Simulation summary

InGa$_3$Sb$_2$As$_2$ (No. 156), [1$\bar{1}$00] axis strained uniaxially by +2.4% / r2SCAN / strain energy 3.781 meV per atom / uniaxial stress (tension positive) 1.942 GPa
Mo2Cr3C2 (C2/m), +2.4% uniaxial strain along [100], other dimensions held / PBEsol / strain energy 8.164 meV per atom / uniaxial stress (tension positive) 10.35 GPa
D022 VPt$_3$, (001) in-plane biaxial strain of +1.2% / r2SCAN (remark: doubtful) / strain energy 4.895 meV per atom / average in-plane normal stress (+ tensile, − compressive) 4.227 GPa
Al$_5$As$_4$Sb (No. 44), (001) in-plane biaxial strain of +2.4% / r2SCAN / strain energy 9.243 meV per atom / average in-plane normal stress (+ tensile, − compressive) 2.498 GPa